compound, space group, functional, result, experiment
Pb₂YSbO₆, "C2/c, monoclinic", r2SCAN shifted to the HSE06 gap, refractive index at long wavelengths 2.22; electronic permittivity 4.92; refractive index at 589 nm 2.29; birefringence at long wavelengths 0.006; birefringence at 589 nm 0.005; Abbe number 23, -
C6H13NO4, P2/c, r2SCAN+rVV10 shifted to the HSE06 gap, refractive index at long wavelengths 1.52; electronic permittivity 2.32; refractive index at 589 nm 1.54; birefringence at long wavelengths 0.088; birefringence at 589 nm 0.094; Abbe number 64, -
Cs₃Sc₂NpS₆, "C2/m, monoclinic", r2SCAN+rVV10 shifted to the HSE06 gap, refractive index at long wavelengths 2.36; electronic permittivity 5.58; refractive index at 589 nm 2.61; birefringence at long wavelengths 0.236; birefringence at 589 nm 0.454; onset of direct absorption at 1 per μm 1.66 eV, -
Na₂CaEuF₈, "I4̄m2, tetragonal", r2SCAN shifted to the HSE06 gap, refractive index at long wavelengths 2.26; electronic permittivity 5.11; refractive index at 589 nm 1.24; birefringence at long wavelengths 0.400; birefringence at 589 nm 0.155; onset of direct absorption at 1 per μm 0.81 eV, -
Y2O2(CN2), P-3m1, r2SCAN shifted to the HSE06 gap, refractive index at long wavelengths 1.94; electronic permittivity 3.77; refractive index at 589 nm 1.98; birefringence at long wavelengths 0.319; birefringence at 589 nm 0.349; Abbe number 37, -
SrHgPaCl6, P-31c, r2SCAN+rVV10 shifted to the HSE06 gap, refractive index at long wavelengths 1.69; electronic permittivity 2.85; refractive index at 589 nm 1.72; birefringence at long wavelengths 0.011; birefringence at 589 nm 0.012; Abbe number 32, -
monoclinic Y₂O₃, "C2/m, monoclinic", r2SCAN shifted to the HSE06 gap, refractive index at long wavelengths 1.95; electronic permittivity 3.79; refractive index at 589 nm 1.98; birefringence at long wavelengths 0.039; birefringence at 589 nm 0.042; Abbe number 46, "refractive index 1.97 (B-type, at 589 nm, only one index listed); Y2O3 (Ia-3): electronic permittivity 3.64"
RbCrBr₃, "P1̄, triclinic", r2SCAN+U+rVV10 shifted to the HSE06 gap, refractive index at long wavelengths 1.81; electronic permittivity 3.27; refractive index at 589 nm 1.85; birefringence at long wavelengths 0.051; birefringence at 589 nm 0.059; Abbe number 23, -
KTl₂NpBr₈, "C2/m, monoclinic", r2SCAN+rVV10 shifted to the HSE06 gap, refractive index at long wavelengths 2.12; electronic permittivity 4.49; refractive index at 589 nm 2.12; birefringence at long wavelengths 0.133; birefringence at 589 nm 0.138; onset of direct absorption at 1 per μm 1.29 eV, -
Rb₂US₂Br₂, "I4/mmm, tetragonal", r2SCAN+rVV10 shifted to the HSE06 gap, refractive index at long wavelengths 1.95; electronic permittivity 3.78; refractive index at 589 nm 2.05; birefringence at long wavelengths 0.215; birefringence at 589 nm 0.316; onset of direct absorption at 1 per μm 2.71 eV, -
Sr2AlRuO6, R-3m, r2SCAN shifted to the HSE06 gap, refractive index at long wavelengths 2.25; electronic permittivity 5.08; refractive index at 589 nm 2.45; birefringence at long wavelengths 0.122; birefringence at 589 nm 0.209; onset of direct absorption at 1 per μm 2.74 eV, -
C₁₄H₁₅NO₆, "P1̄, triclinic", r2SCAN+rVV10 shifted to the HSE06 gap, refractive index at long wavelengths 1.73; electronic permittivity 3.00; refractive index at 589 nm 1.79; birefringence at long wavelengths 0.313; birefringence at 589 nm 0.380; Abbe number 16, -